DFT results

Compound; Space group; Case; Method; Remark; Result
Ba4SiGeS4Se4; Pm, #6; under uniaxial strain of +1.5% in the [010] direction; DD-RSH-CAM; -; theoretical smallest direct gap 3.909 eV
RuAlCl6; R-3m, #166; under uniaxial strain of -1% in the [0001] direction; r2SCAN+rVV10; not the ground state; net magnetic moment 0.0 μB per atom